First-principles data

| crystal | case | theory | remark | ΔΔE_TS (covered − clean, each vs. gas phase) [eV] |
|---|---|---|---|---|
| transfer of one hydrogen atom from NH3* to the surface, leaving NH2*, on Mo(110) initially covered with 2.3 Cp rings/nm² | 1.75 nm² surface supercell | RPBE//rev-vdW-DF2 | the clean surface's cell may differ in width | 0.37 |
| reaction Ir(EtCp)(chd)* + O* → Ir(cyclo[CH2CHCHCHCHCH])(EtCp)* + OH* on Ir(111) precovered with 7.4 O per nm² | 1.61 nm² cell, chd: 1,3-cyclohexadiene | RPBE//rev-vdW-DF2 | the barrier may be too high, as the path starts above the reactants' lowest state; it binds differently on the clean surface; the clean surface's cell may differ in width | 0.30 |
| the reaction Ru(CH3C(O)CHC(CH2)O)(acac)2* → Ru(acac)2* + CH3C(O)CHC(CH2)O* on Ru(0001) precovered with 15.7 Si per nm² | 1.59 nm² cell, acac: acetylacetonate | r2SCAN+rVV10//rev-vdW-DF2 | the same calculation in rev-vdW-DF2 missed its lab check on clean surfaces' barriers; the search may have missed a lower arrangement of the layer; it binds differently on the clean surface; the clean surface's cell may differ in width | 0.93 |
| oxygen-assisted abstraction Rh(CH2CHCH2)3* + O* → Rh(CH2CHCH2)2(CH2CHCH)* + OH* on Rh(111) precovered with 10.2 O per nm² | 1.57 nm² surface supercell | rev-vdW-DF2 | this method missed its lab check on clean surfaces' barriers; the clean surface's cell may differ in width; it binds differently on the clean surface | 1.73 |